Simulation summary

WNbSi4, (001) film, about 12 Å thick, with As for the outermost Si; WC; vacuum work function: 4.73 eV
TaNb₂V₃N₆ (P6̄m2, hexagonal); PBE; length of lattice vector a: 2.867 angstrom; cell length c: 16.62 angstrom